* wurtzite CdS (space group P63mc), mobile electrons: PBEsol on HSE06 bands m*_DOS (all valleys, 300 K) 0.17 m₀, 300 K effective density of states of the band 0.18 ×10¹⁹ per cm³, modeled Seebeck coefficient at a carrier concentration of 1 × 10¹⁸ cm⁻³ and 300 K -230 μV K⁻¹, highest model-predicted power factor (PF) at room temperature 3.9 μW/(cm K²), electronic dielectric constant 5.30, static dielectric constant ε0 8.8
* 2H-S2Sn, mobile electrons: PBEsol on HSE06 bands (remark: The power factor isn't converged with the carriers' mesh of wavevectors) m*_DOS (all valleys, 300 K) 1.8 m₀, 300 K effective density of states of the band 5.9 ×10¹⁹ per cm³, modeled Seebeck coefficient at a carrier concentration of 1 × 10¹⁸ cm⁻³ and 300 K -510 μV K⁻¹, highest model-predicted power factor (PF) at room temperature 12 μW/(cm K²), electronic dielectric constant 6.70, static dielectric constant ε0 13.7
* MgGeP2 (space group I-42d), holes: PBEsol on HSE06 bands with spin–orbit coupling m*_DOS (all valleys, 300 K) 0.44 m₀, 300 K effective density of states of the band 0.72 ×10¹⁹ per cm³, modeled Seebeck coefficient at a carrier concentration of 1 × 10¹⁸ cm⁻³ and 300 K 340 μV K⁻¹, highest model-predicted power factor (PF) at room temperature 11 μW/(cm K²), electronic dielectric constant 8.40, static dielectric constant ε0 10.8